Simulation summary

Compound  Symmetry  System  Theory  Result  expt.
TiMo2Al8  Cm  neutral Mo vacancy (next to 11 Al and 1 Ti), 33-atom cell  DFT-HSE06  mean density of states in a window of roughly ±0.4 eV centred on EF 0.299 states/eV per atom  -
Hf6CrPb2  P-62m  -  vdW-DF-cx  mean density of states in a window of roughly ±0.4 eV centred on EF 0.852 states/eV per atom  -
Cu4InTi3  #123  neutral V_Ti defect (site 1 of 3), 32-site supercell  DFT-PBEsol  mean density of states in a window of roughly ±0.4 eV centred on EF 0.872 states/eV per atom; spin polarization ratio near the Fermi energy 6.37 %; M_tot per cell 5.471 μB; highest spin moment of any atom 0.734 μB  -
GaRhY  #62  -  DFT-HSE06  mean density of states in a window of roughly ±0.4 eV centred on EF 0.488 states/eV per atom  -
Sr2MgIr4Ge3  P-4m2  -  r2SCAN+SOC  mean density of states in a window of roughly ±0.4 eV centred on EF 0.375 states/eV per atom  -
SrGa3Al4  P4/mmm  Si substituting for Al, 1 in 16  WC  mean density of states in a window of roughly ±0.4 eV centred on EF 0.292 states/eV per atom  -
HfV8W3  #156  -  DFT (LDA)  mean density of states in a window of roughly ±0.4 eV centred on EF 0.775 states/eV per atom  -
FeGe2Hf6  #157  -  DFT-PBEsol  mean density of states in a window of roughly ±0.4 eV centred on EF 0.951 states/eV per atom  -
Zr3In  I4/mmm  neutral Zr vacancy (site 1 of 2), 36-atom cell  DFT-HSE06  mean density of states in a window of roughly ±0.4 eV centred on EF 0.761 states/eV per atom  -
CaHfMg14  #123  neutral V_Mg defect (site 5 of 5), 32-site supercell  DFT-HSE06  mean density of states in a window of roughly ±0.4 eV centred on EF 0.476 states/eV per atom  -
Ir2Np  #227  -  DFT-r2SCAN  mean density of states in a window of roughly ±0.4 eV centred on EF 1.106 states/eV per atom; spin polarization ratio near the Fermi energy 44.67 %; highest spin moment of any atom 3.595 μB  ordered moment = 0.6 μB (cubic Laves phase (MgCu2 type), for Np, neutron diffraction or Mössbauer)
V12Mo2SiGe  Fm-3  -  DFT-HSE06  mean density of states in a window of roughly ±0.4 eV centred on EF 0.597 states/eV per atom  -
Cl4ORuTl  -  S_Cl defect in a sheet, sublattice concentration 1/16  DFT-HSE06  mean density of states in a window of roughly ±0.4 eV centred on EF 0.231 states/eV per atom  -
AuBa2F2Te2  #115  -  DFT-PBEsol  mean density of states in a window of roughly ±0.4 eV centred on EF 0.416 states/eV per atom  -
Co4CuNi  #146  Rh_Co defect (next to 6 Co, 3 Cu and 3 Ni), sublattice concentration 1/16  DFT-r2SCAN  mean density of states in a window of roughly ±0.4 eV centred on EF 0.822 states/eV per atom; spin polarization ratio near the Fermi energy -68.51 %; M_tot per cell 31.73 μB; highest spin moment of any atom 1.972 μB  -
Pt2NiCuAl6  P3m1  Ge substituting for Al (next to 3 Cu and 3 Pt), 1 in 24  DFT-PBEsol  mean density of states in a window of roughly ±0.4 eV centred on EF 0.214 states/eV per atom  -